Calculated properties

* CaLaAuZn (No. 216): PBEsol (remark: without LO-TO splitting) highest zone-center phonon frequency 173 cm-1
* MgZnSSe (R3m): PBEsol (remark: without LO-TO splitting) highest zone-center phonon frequency 346 cm-1
* CsKNa2Te2 (P4mm), +1.2% biaxial strain in the (110) plane: r2SCAN (remark: without LO-TO splitting) highest zone-center phonon frequency 176 cm-1
* Eu2FeH6 (Fm-3m), +1% biaxial strain in the (001) plane, other dimensions held: PBEsol (remark: without LO-TO splitting) highest zone-center phonon frequency 1601 cm-1
* HfPb2 (Cmcm): r2SCAN (remark: without LO-TO splitting) highest zone-center phonon frequency 125 cm-1
* Rb4MgP2 (No. 166): HSE06 (remark: without LO-TO splitting) highest zone-center phonon frequency 473 cm-1
* PtTiNb2S8 (No. 156), ε_biax = +2.4% in the (0001) plane: rVV10 (remark: without LO-TO splitting) highest zone-center phonon frequency 356 cm-1
* K3InNb2O8 (No. 164): r2SCAN (remark: without LO-TO splitting) highest zone-center phonon frequency 900 cm-1